First-principles data

Crystal; Symmetry; Case; Theory; Remark; Result
rhombohedral MoSTe; R3m; -; HSE06@PBE; -; calculated band-gap energy 0.72 eV
hexagonal close-packed yttrium; -; -; PBE; -; "electronic density of states near the Fermi level (within about 0.2 eV) 1.943 states/eV per atom; average electron speed at the Fermi level 2.594 10⁵ m/s"
triclinic Hf2ZrSi3N8; P1; -; HSE06@PBE; -; calculated band-gap energy 4.00 eV
trigonal SnSiGe2; P3m1; Sb_{Sn} defect, 1 of 9 replaced; PBE; doubtful: it includes the strain energy of another functional's geometry; substitution energy 0.35 eV
NaCl-type lithium iodide; -; (110) face, slab thickness = 8.5 Å; PBE; -; "mean nearest-neighbour (NN) spacing 2.753 Å; geometric slab thickness excluding atomic radii 6.783 Å; minimum atomic pair distance r_min 2.725 Å"
trigonal Zn5CdSe3Te3; P31m; -; PBEsol; -; "density ρ 5.637 g/cm^3; mean nearest-neighbour (NN) spacing 2.506 Å; cell parameter a 7.246 Å; unit-cell edge length c 6.860 Å; average distance from Cd to its 4 nearest neighbors 2.705 Å; average distance from Zn to its 4 nearest neighbors 2.541 Å"
HfPtGe2; Pmn21; (100) surface, 5.7 Å film; BLYP; -; work function φ 4.06 eV
orthorhombic BiSbS3; Pnma; ultrathin sheet, 2 monolayers; PBE+D3(BJ); -; cleaving energy 0.63 J/m2